DFT results

pristine Mo(110) surface, reaction AlMe* → Al* + Me* (further dissociation; following AlMe3 → AlMe2* + Me* and then AlMe2* → AlMe* + Me*; the grafted Al is bonded to four Mo of the surface), periodic surface cell, 1.12 nm² by RPBE//r2SCAN+rVV10 (remark: not checked against measurements) → reaction energy for forming the product at the most favourable site found 0.31 eV
reaction Ru(dmbd)(CO)* → Ru(CO)* + dmbd* on Ru(10-11), dmbd: 2,3-dimethylbutadiene by r2SCAN+rVV10//rev-vdW-DF2 (remark: this method puts whole depositions too far uphill) → ΔE of reaction with adsorbates at infinite separation -0.03 eV